r2SCAN run on MgTiTa [P4/nmm] finished: V/N = 19.2 Å^3/atom
MACE-MPA-0 (machine-learned potential) run on Cu₂Al [Cmcm] finished: V/N = 12.7 Å^3/atom
PBEsol run on ordered Ir₂Te₂.₂₅S₀.₇₅ [P1] finished: V/N = 20.7 Å^3/atom
HSE06 run on Ba₂SrAlO [P4/mmm] finished: V/N = 31.2 Å^3/atom